DFT results

WN(0001) [P-6m2]/CaSnO$_3$(0001) [R-3] by r2SCAN+rVV10 with HSE06 band edges (remark: this method failed a lab check: a barrier's change between two metals on one substrate) => n-type SBH 3.87 eV, p-type SBH 0.94 eV
VTe$_2$/1L GeS contact by r2SCAN+rVV10 with HSE06 band edges (remark: this method failed a lab check: a barrier's change between two contacts, against spectra) => n-type SBH 1.653 eV, p-type SBH 0.747 eV
La/GaN(000-1) Schottky contact by r2SCAN with HSE06 band edges (remark: this method failed its lab check) => n-type SBH 0.90 eV, p-type SBH 2.25 eV
Ta$_2$GaC(0001) [P6$_3$/mmc]/Li$_2$CeP$_2$(0001) [P-3m1] by r2SCAN+rVV10 with HSE06 band edges (remark: this method failed a lab check: a barrier's change between two metals on one substrate) => n-type SBH 0.31 eV, p-type SBH 1.13 eV
Pt$_2$Si/AlAs(001) Schottky contact by r2SCAN with HSE06 band edges (remark: this method failed a lab check: a barrier's change between two contacts on one III–V crystal; this method failed a lab check: a barrier's change between two nitrides or other such compounds on Si or Ge) => n-type SBH 1.23 eV, p-type SBH 0.76 eV
a-Ga$_{0.7}$Y$_{0.3}$O$_{1.5}$–GaAs interface by r2SCAN with hybrid band edges (remark: a learned potential made the glass; this method failed its lab check) => CBO (Ga$_{0.7}$Y$_{0.3}$O$_{1.5}$ relative to GaAs) 0.783 eV, VBO (barrier for holes) 3.196 eV
ZrOs2 on ZnO(0001) by r2SCAN with HSE06 band edges (remark: this method failed its lab check) => n-type SBH -0.64 eV, p-type SBH 3.14 eV
Li/O-terminated diamond(001) Schottky contact by r2SCAN with HSE06 band edges (remark: this method failed its lab check) => n-type SBH 4.79 eV, p-type SBH 0.51 eV
HfH$_2$(112) [I4/mmm]/Ca$_3$SnO(100) [Pm-3m] by r2SCAN+rVV10 with HSE06 band edges (remark: this method failed a lab check: a barrier's change between two metals on one substrate) => n-type SBH 0.62 eV, p-type SBH -0.38 eV
PdCoO$_2$(01-12) [R-3m]/ZnGa$_2$O$_4$(110) [Fd-3m] by r2SCAN+rVV10 with HSE06 band edges (remark: this method failed a lab check: a barrier's change between two metals on one substrate) => n-type SBH 1.27 eV, p-type SBH 3.15 eV
P42/n Nb3Si(100) on Pmc21 AlGaN2(100) [wurtzite (11-20)] by r2SCAN+rVV10 with HSE06 band edges (remark: this method failed a lab check: a barrier's change between two metals on one substrate) => n-type SBH 2.03 eV, p-type SBH 2.36 eV
a-Ti$_{0.6}$Ca$_{0.4}$O$_{1.16}$N$_{0.29}$–GaN interface by r2SCAN with hybrid band edges (remark: a learned potential made the glass; this method failed a lab check: barrier for electrons) => CBO (Ti$_{0.6}$Ca$_{0.4}$O$_{1.16}$N$_{0.29}$ relative to GaN) 1.071 eV
Nb4N5 on SiGe(110) by r2SCAN with HSE06 band edges (remark: this method failed its lab check) => n-type SBH 0.74 eV, p-type SBH 0.29 eV
NbN(10-10) [P-6m2]/GaP(110) [F-43m] by r2SCAN+rVV10 with HSE06 band edges (remark: this method failed a lab check: a barrier's change between two metals on one substrate) => n-type SBH 0.54 eV, p-type SBH 1.67 eV
P6/mmm MgB2(10-10) on C2/c Y2SiO5(20-1) by r2SCAN+rVV10 with HSE06 band edges (remark: this method failed a lab check: a barrier's change between two metals on one substrate) => n-type SBH 1.79 eV, p-type SBH 4.77 eV
Fd-3m YRh2(100) on I-42m Cu2ZnGeS4(001) by r2SCAN+rVV10 with HSE06 band edges (remark: this method failed a lab check: a barrier's change between two metals on one substrate) => n-type SBH 1.05 eV, p-type SBH 0.61 eV